C15 Laves phase BaRh2 by GGA-PBEsol -> net magnetization 0.00 μB per atom
beta-lead fluoride, start: r²SCAN by GW (G0W0@r2SCAN) -> calculated VBM–CBM gap 7.12 eV; vs expt.: band gap 5.0 eV (CaF2 type, approximate)
Ag4SiO4 (P42/n) by r2SCAN, averaged at 300 K -> avg. mh* 1.34 m_0
Cu2Be3P (R-3m) by GGA-PBEsol -> atomic volume 10.0 A^3/atom
SrNiSi3 (I4mm, tetragonal) by r2SCAN meta-GGA -> shear elastic modulus 63 GPa, E 155 GPa
Bi2I5Cl (Cm, monoclinic) by HSE06 hybrid DFT -> calculated minimum direct band gap 2.46 eV
LiCaSb (Pnma, orthorhombic) by r2SCAN+rVV10 -> atomic volume 24.2 A^3/atom
KMgHF2 (P4mm, tetragonal) by r2SCAN+rVV10 -> calculated density 2.72 g/cm³, formation energy with respect to competing phases 6 meV/atom, cohesive energy (E_coh) 3.91 eV atom⁻¹
RbI2O5F (Pc, monoclinic) by r2SCAN+rVV10 -> calculated VBM–CBM gap 3.54 eV
Li2SrNb2O7 (I4/mmm) by an optimally tuned hybrid (PBE-based) -> optimally tuned αSR 22.5 %, quadratic spread of the Wannier function used to tune the functional 1.25 Å²
Pb3Te2I2 (C2/m, monoclinic) by r2SCAN+rVV10 -> net magnetization 0.00 μB per atom
MgZn (P63/mmc, hexagonal) by PBEsol, harmonic -> minimum PBEsol ω_opt at Γ (< 0 if imaginary) 65 cm^-1, PBEsol maximum zone-center phonon frequency without the nonanalytic term 315 cm^-1, minimum phonon wavenumber over wave vectors that double the unit cell (DFT-PBEsol, negative when imaginary) -14 cm^-1, PBEsol frequency of the most unstable phonon mode (negative, or 0 if no mode is unstable) -14 cm^-1, ω_max (PBEsol phonons) 315 cm^-1
TiPN3 (P21, monoclinic) by r2SCAN meta-GGA -> formation energy from the elements -0.91 eV atom⁻¹
yttrium hexaboride (Pm-3m, cubic) by GGA-PBEsol -> calculated density 3.77 g/cm³, DOS at EF 0.12 per eV per atom; vs expt.: density 3.7 g/cm³
HgPdF6 (R-3) by r2SCAN+rVV10 -> calculated VBM–CBM gap 2.11 eV
K2TaSbO6 (Fm-3m, cubic), element: Sb by r2SCAN, harmonic -> one-dimensional root-mean-square displacement of antimony at 298 K from r2SCAN 0.045 Å